Computed values

We ran r2SCAN on HSE06 geometries on a Ga–B defect pair (GaSi–BSi) in 4H-CSi (4H polytype, charge -1, spin 1/2, on the hexagonal site of Si and the hexagonal site of Si, about C1 symmetry, nucleus: Si with 4 C at 1.88 to 1.90 Å, 1.89 Å from the atom with the most spin) and found that its Voronoi spin population of the atom is 0.002 electrons.
When Ca on Hf's site in monoclinic HfO2 (P21/c) (charge -1, spin 1/2, about C1 symmetry, nucleus: Hf with 7 O at 2.04 to 2.22 Å, 2.2 Å from the atom with the most spin) is calculated with HSE06 hybrid DFT (remark: this charge is never the stable one), the Voronoi spin population of the atom is -0.011 electrons, the p-orbital spin population in the atom's PAW sphere is -0.001 electrons and the N_d↑ − N_d↓ in the atom's PAW sphere is -0.012 electrons.
We ran HSE06 hybrid DFT on Ca on Al's site next to a vacancy of N in wurtzite AlN (P63mc) (charge -1, spin 1/2, about C1 symmetry, nucleus: Al with 3 N at 1.88 to 1.94 Å, 3.17 Å from the atom with the most spin) and found that its Voronoi spin population of the atom is 0.127 electrons, its N_s↑ − N_s↓ in the atom's PAW sphere is 0.013 electrons, its p-orbital spin population in the atom's PAW sphere is 0.023 electrons and its N_d↑ − N_d↓ in the atom's PAW sphere is 0.008 electrons.
We ran PBEsol on HSE06 geometries on Au at a substitutional site (AuGe) in diamond-cubic Ge (at the measured lattice, charge -2, spin 1/2, about Cs symmetry, nucleus: Ge with 4 Ge at 2.45 to 2.46 Å, 7.94 Å from the atom with the most spin, mean of 2 alike) (remark: not a gapped ground state in this method; sensitive to the k-mesh) and found that its Voronoi spin population of the atom is 0.018 electrons.